AgAuZn₁₄ in Amm2; DFT-r2SCAN; calculated band gap 0.00 eV
Tl₂PaSn₂S₆ in C2/m; r2SCAN+rVV10; calculated band gap 0.00 eV
BaSO4 in Cmcm; DFT-HSE06; calculated band gap 7.47 eV
ordered RbBr₀.₂Cl₀.₈ in C2/m; DFT-HSE06; calculated band gap 5.86 eV
CaZn₃Ga in I4mm; DFT-r2SCAN; calculated band gap 0.00 eV
RbKSiSeS₂ in C2/m; DFT-HSE06; calculated band gap 3.52 eV
PuBrCl2 in Cc; DFT-HSE06; calculated band gap 3.27 eV
Co3RuIr3 in P63/m; DFT-r2SCAN; calculated band gap 0.00 eV
Zr₂FePt₃Si₄ in P-4m2; DFT-HSE06; calculated band gap 0.00 eV
Li2S in Pnma; DFT-HSE06; calculated band gap 4.94 eV
BaCo₆S₈ in R-3; DFT-HSE06; calculated band gap 0.78 eV
Cr3H9S2O15 in P1; DFT-HSE06; calculated band gap 4.85 eV
Y₂GeRuO₈ in C2; DFT-HSE06; calculated band gap 1.94 eV
C₁₁H₁₀BrF₃N₂O₃S in P-1; DFT-HSE06; calculated band gap 5.04 eV
Sc₆C₂I₁₁ in P-1; DFT-HSE06; calculated band gap 1.27 eV
La₃CeO₄Se₃ in Amm2; DFT-HSE06; calculated band gap 1.90 eV
TlHgVO₅ in C2/c; DFT-HSE06; calculated band gap 2.42 eV
Cs₆PaO₆ in R-3; r2SCAN+rVV10; calculated band gap 0.00 eV
Nb4Co5As5 in I-4; DFT-HSE06; calculated band gap 1.77 eV
TiNb₂O₇ in Cm; DFT-HSE06; calculated band gap 3.54 eV
Y2ZnB2 in Cmmm; DFT-r2SCAN; calculated band gap 0.00 eV
Cs₃Pu₂Cl₉ in R-3c; r2SCAN+U; calculated band gap 1.92 eV
ordered Ba₂.₅Sr₂.₅Bi₃ in Amm2; r2SCAN+rVV10; calculated band gap 0.00 eV
Pb₃O₂(OH)Cl in Pmc2₁; DFT-HSE06; calculated band gap 3.06 eV
Na₂SiN₂ in Pbcn; DFT-r2SCAN; calculated band gap 2.84 eV
C₄H₇NO₆P₂S₂ in P-1; DFT-HSE06; calculated band gap 3.87 eV
MgZrSe₂ in P6₃/mmc; DFT-HSE06; calculated band gap 0.68 eV
Cs₃AlTe₃ in P2₁/c; DFT-HSE06; calculated band gap 3.07 eV
CrF₄ in P2₁/c; DFT-HSE06; calculated band gap 2.70 eV
ordered HgTe₀.₂₅S₀.₇₅ in Pmn2₁; GW (G₀W₀@HSE06); calculated band gap 0.32 eV
La₂Pt₂Ag in P4/mbm; DFT-r2SCAN; calculated band gap 0.00 eV
La₃Pd₁₂Ga in P4/mmm; DFT-r2SCAN; calculated band gap 0.00 eV